compound & symmetry & functional & remark & result \\
\hline
CdAg$_4$Sc$_5$ & P4/mmm, tetragonal & r2SCAN & - & ΔE$_f$ -0.3 eV per atom \\
Cu3AsS3Se & Ama2 & PET-OMat-S (machine-learned potential) & - & ΔE$_f$ -0.2 eV per atom \\
Ca2BiInS5 & Cmc21 & PET-OMat-S (machine-learned potential) & - & atomic volume 24 Å³/atom \\
Cu$_2$CoO$_3$ & Cmmm, orthorhombic & r2SCAN & not the ground state & magnetic moment 0.4 μ_B/atom \\